First-principles data

LaIr2Ge2 (I4/mmm) by r2SCAN → minimum over directions of the r2SCAN phonon-limited resistivity ρ at 300 K 9.54 μΩ-cm, ρ_max/ρ_min over crystal directions in r2SCAN 3.46, electrical resistivity due to phonon scattering at 77 K, calculated with Ziman's formula and the r2SCAN functional 3.20 μΩ-cm, phonon-limited temperature coefficient of resistivity α (r2SCAN, 300 K) 0.36 % per K, Drude momentum relaxation time at T = 300 K calculated with r²SCAN 16.0 fs, plasma energy ħω_p (r2SCAN) 4.11 eV
Ba2RhH4 (I4/mmm) by r2SCAN → minimum over directions of the r2SCAN phonon-limited resistivity ρ at 300 K 15.88 μΩ-cm, ρ_max/ρ_min over crystal directions in r2SCAN 8.13, electrical resistivity due to phonon scattering at 77 K, calculated with Ziman's formula and the r2SCAN functional 4.36 μΩ-cm, phonon-limited temperature coefficient of resistivity α (r2SCAN, 300 K) 0.386 % per K, Drude momentum relaxation time at T = 300 K calculated with r²SCAN 21.6 fs, plasma energy ħω_p (r2SCAN) 3.18 eV
LuZn2Al (Fm-3m) by r2SCAN → minimum over directions of the r2SCAN phonon-limited resistivity ρ at 300 K 18.01 μΩ-cm, ρ_max/ρ_min over crystal directions in r2SCAN 1, electrical resistivity due to phonon scattering at 77 K, calculated with Ziman's formula and the r2SCAN functional 3.56 μΩ-cm, phonon-limited temperature coefficient of resistivity α (r2SCAN, 300 K) 0.35 % per K, Drude momentum relaxation time at T = 300 K calculated with r²SCAN 13.2 fs, plasma energy ħω_p (r2SCAN) 4.54 eV
HfCu2Be3 (P6/mmm) by r2SCAN → minimum over directions of the r2SCAN phonon-limited resistivity ρ at 300 K 9.61 μΩ-cm, ρ_max/ρ_min over crystal directions in r2SCAN 2.5, electrical resistivity due to phonon scattering at 77 K, calculated with Ziman's formula and the r2SCAN functional 2.14 μΩ-cm, phonon-limited temperature coefficient of resistivity α (300 K) 0.406 % per K, Drude momentum relaxation time at T = 300 K calculated with r²SCAN 11.9 fs, plasma energy ħω_p (r2SCAN) 5.07 eV
shandite Ni3Sn2S2 by r2SCAN → minimum over directions of the r2SCAN phonon-limited resistivity ρ at 300 K 29.14 μΩ-cm
PdHg4 (Im-3m) by r2SCAN → minimum over directions of the r2SCAN phonon-limited resistivity ρ at 300 K 25.91 μΩ-cm
LiCu2Si (Fm-3m) by r2SCAN → minimum over directions of the r2SCAN phonon-limited resistivity ρ at 300 K 5.39 μΩ-cm, ρ_max/ρ_min over crystal directions in r2SCAN 1, electrical resistivity due to phonon scattering at 77 K, calculated with Ziman's formula and the r2SCAN functional 0.76 μΩ-cm, phonon-limited temperature coefficient of resistivity α (300 K) 0.38 % per K, Drude momentum relaxation time at T = 300 K calculated with r²SCAN 15.1 fs, plasma energy ħω_p (r2SCAN) 7.76 eV
ScRh3B (Pm-3m) by r2SCAN → minimum over directions of the r2SCAN phonon-limited resistivity ρ at 300 K 27.82 μΩ-cm, ρ_max/ρ_min over crystal directions in r2SCAN 1, electrical resistivity due to phonon scattering at 77 K, calculated with Ziman's formula and the r2SCAN functional 4.50 μΩ-cm, phonon-limited temperature coefficient of resistivity α (r2SCAN, 300 K) 0.365 % per K, Drude momentum relaxation time at T = 300 K calculated with r²SCAN 12.7 fs, plasma energy ħω_p (r2SCAN) 3.72 eV